compound & symmetry & theory & remark & net spin moment [μB/atom] \\
\hline
NaTi4W18Bi4 & P4/mmm & r²SCAN & - & 0.0 \\
cubic antiperovskite lithium oxide chloride & - & r²SCAN & - & 0.0 \\
GaSeI & Pca2$_{1}$ & r2SCAN+rVV10 & - & 0.0 \\
AcSi & Cmcm & r²SCAN & - & 0.0 \\
NiAsP & Cc & r²SCAN & - & 0.0 \\
YAl7Cr8Sb8O48 & Cmm2 & r2SCAN+U & the magnetic order is undecided & 0.2 \\
Li4Cu2AlSn2BS10 & P2221 & HSE & - & 0.0 \\
LiTlMg$_{2}$Zn$_{4}$S$_{8}$ & P$\bar{4}$2m & r2SCAN+rVV10 & - & 0.0 \\
CaMgSnS4 & P4122 & r2SCAN+rVV10 & - & 0.0 \\
MgGa$_{2}$SiAs$_{4}$ & I$\bar{4}$2m & HSE & - & 0.0 \\
Ni$_{8}$Cr$_{2}$O$_{11}$ & P$\bar{1}$ & r2SCAN+U & - & 0.0 \\
Hf$_{20}$C$_{16}$Sb$_{8}$I & P$\bar{3}$m1 & r2SCAN+rVV10 & - & 0.0 \\
Ti$_{2}$BN & Pmmm & revTPSS & - & 0.0 \\
AgCu$_{2}$AsS$_{4}$ & Pmn2$_{1}$ & HSE06+D3 & - & 0.0 \\
LiB3N & P-3m1 & r²SCAN & - & 0.0 \\
rutile magnesium difluoride & - & r²SCAN & - & 0.0 \\
Au2Al3Pb & P-3m1 & r²SCAN & - & 0.0 \\
ZnInAsTe & Pmn21 & r2SCAN+rVV10 & - & 0.0 \\
Ni$_{7}$Ga$_{2}$O$_{10}$ & P1 & r2SCAN+U & - & 0.0 \\
W$_{8}$Fe$_{2}$Al & P4/nmm & r²SCAN & the magnetic order is undecided & 0.4 \\
Cs$_{8}$BaTi$_{2}$O$_{9}$ & P$\bar{1}$ & r²SCAN & - & 0.0 \\
CaAl$_{12}$Si$_{4}$O$_{27}$ & P$\bar{3}$ & r2SCAN+rVV10 & - & 0.0 \\
SrBe$_{2}$BO$_{4}$F & P31c & r²SCAN & - & 0.0 \\
Al23SnB8N32 & P1 & r²SCAN & - & 0.0 \\